Computed values

1. clean Au(111), ordered monolayer of the thiol C4H10S (R-SH → RS* + ½ H2, R = butyl), coverage 5.49 molecules nm⁻², 2 per surface cell: r2SCAN+rVV10 on rev-vdW-DF2 geometries (remark: this kind of calculation missed its lab check; without the metal adatoms that real thiolates bind; such changes were mostly too negative; without the herringbone reconstruction) Φ_coated − Φ_uncoated -1.00 eV
2. clean W(110), ordered monolayer of the alkyne C12H5F17 (R-C≡CH → RCC* + ½ H2, R = 1H,1H,2H,2H-perfluorodecyl), coverage 2.36 molecules nm⁻², 1 per surface cell: rev-vdW-DF2 (remark: this kind of calculation missed its lab check; such changes were mostly too negative) Φ_coated − Φ_uncoated -0.07 eV
3. pristine m-WO3(001), ordered monolayer of the phosphonic acid C18H39O3P (R-PO(OH)2 → RPO3H* + H*, R = octadecyl, H* on a surface anion), coverage 3.69 molecules nm⁻², 2 per surface cell: r2SCAN+rVV10 on rev-vdW-DF2 geometries (remark: this kind of calculation missed its lab check; such changes were mostly too negative; protons moved, so the layer isn't quite the equation's product) work function change upon coating (vacuum level shift, no band bending) -2.02 eV
4. alpha-phase Al2O3 with a clean exposed (0001) plane, ordered monolayer of the carboxylic acid C12H22O2 (R-COOH → RCOO* + H*, R = undec-10-enyl, H* on a surface anion), coverage 3.41 molecules nm⁻², 2 per surface cell: r2SCAN+rVV10 on rev-vdW-DF2 geometries (remark: this kind of calculation missed its lab check; such changes were mostly too negative) work function change upon coating (vacuum level shift, no band bending) -0.53 eV
5. pristine m-HfO2(001), ordered monolayer of the carboxylic acid C13H26O2 (R-COOH → RCOO* + H*, R = dodecyl, H* on a surface anion), coverage 2.53 molecules nm⁻², 2 per surface cell: BEEF-vdW on rev-vdW-DF2 geometries (remark: this kind of calculation missed its lab check; such changes were mostly too negative; includes a rearrangement of the surface) work function change upon coating (vacuum level shift, no band bending) -1.68 eV
6. clean Ag(111), ordered monolayer of the thiol C18H38S (R-SH → RS* + ½ H2, R = octadecyl), coverage 5.56 molecules nm⁻², 2 per surface cell: rev-vdW-DF2 (remark: this kind of calculation missed its lab check; without the metal adatoms that real thiolates bind; such changes were mostly too negative) Φ_coated − Φ_uncoated -0.94 eV
7. clean Cu(111), ordered monolayer of the thiol C2H6S (R-SH → RS* + ½ H2, R = ethyl), coverage 3.64 molecules nm⁻², 1 per surface cell: optB88-vdW on rev-vdW-DF2 geometries (remark: this kind of calculation missed its lab check; without the metal adatoms that real thiolates bind; such changes were mostly too negative; noisy by about 0.05 eV) Φ_coated − Φ_uncoated -1.05 eV
8. α-cristobalite SiO2(101) with 4.9 single silanols per nm², ordered monolayer of the aminosilane C10H12F5NSi (O-H* + R-SiMe2(NMe2) → O-SiMe2R* + HNMe2, R = pentafluorophenyl), 2.45 molecules per nm², 2 per cell: rev-vdW-DF2 (remark: this kind of calculation missed its lab check; such changes were mostly too negative) work function change upon coating (vacuum level shift, no band bending) 0.20 eV
9. clean Mo(110), ordered monolayer of the carboxylic acid C12H24O3 (R-COOH → RCOO* + ½ H2, R = 11-hydroxyundecyl), coverage 4.77 molecules nm⁻², 1 per surface cell: r2SCAN+rVV10 on rev-vdW-DF2 geometries (remark: this kind of calculation missed its lab check; such changes were mostly too negative; a carboxylate has bent over, and binds through its carbon too) Φ_coated − Φ_uncoated -0.77 eV
10. pristine m-ZrO2(-111), ordered monolayer of the sulfonic acid C8H18O3S (R-SO3H → RSO3* + H*, R = octyl, H* on a surface anion), coverage 2.25 molecules nm⁻², 1 per surface cell: optB88-vdW on rev-vdW-DF2 geometries (remark: this kind of calculation missed its lab check; such changes were mostly too negative) work function change upon coating (vacuum level shift, no band bending) -1.12 eV
11. adsorbate-free anatase TiO2(101), ordered monolayer of the carboxylic acid C9H18O2 (R-COOH → RCOO* + H*, R = octyl, H* on a surface anion), coverage 3.45 molecules nm⁻², 2 per surface cell: rev-vdW-DF2 (remark: this kind of calculation missed its lab check; such changes were mostly too negative; protons moved, so the layer isn't quite the equation's product) work function change upon coating (vacuum level shift, no band bending) -1.49 eV
12. clean Ta(110), ordered monolayer of the thiol C6H6S (R-SH → RS* + ½ H2, R = phenyl), coverage 3.72 molecules nm⁻², 2 per surface cell: r2SCAN+rVV10 on rev-vdW-DF2 geometries (remark: this kind of calculation missed its lab check; such changes were mostly too negative; a packing with broken molecules is lower, so the layer may not last) Φ_coated − Φ_uncoated -2.05 eV
13. bare Cu2O(111) surface, ordered monolayer of the thiol C12H23F3S (R-SH → RS* + H*, R = 12,12,12-trifluorododecyl, H* on a surface anion), coverage 2.15 molecules nm⁻², 2 per surface cell: optB88-vdW on rev-vdW-DF2 geometries (remark: this kind of calculation missed its lab check; such changes were mostly too negative; a non-stoichiometric surface may be more stable; includes a rearrangement of the surface) work function change upon coating (vacuum level shift, no band bending) -0.43 eV
14. hydrogen-terminated germanium (100) 2×1 surface with one hydrogen atom on every dimer atom, ordered monolayer of the alkene C10H20 (Ge-H* + R-CH=CH2 → Ge-CH2CH2R*, R = octyl), coverage 3.13 molecules nm⁻², 1 per surface cell: r2SCAN+rVV10 on rev-vdW-DF2 geometries (remark: this kind of calculation missed its lab check; such changes were mostly too negative) work function change upon coating (vacuum level shift, no band bending) -0.67 eV
15. Si(111), with one H on each top Si atom, ordered monolayer of the alkyne C12H5F17 (Si-H* + R-C≡CH → Si-CH=CHR*, R = 1H,1H,2H,2H-perfluorodecyl), 3.13 molecules per nm², 2 per cell: rev-vdW-DF2 (remark: this kind of calculation missed its lab check; such changes were mostly too negative) work function change upon coating (vacuum level shift, no band bending) 0.94 eV
16. β-Si3N4(0001) with 6.0 OH and 6.0 NH per nm², ordered monolayer of the aminosilane C15H35NSi (O-H* + R-SiMe2(NMe2) → O-SiMe2R* + HNMe2, R = undecyl), 2 molecules per nm², 1 per cell: rev-vdW-DF2 (remark: this kind of calculation missed its lab check; such changes were mostly too negative) work function change upon coating (vacuum level shift, no band bending) -1.02 eV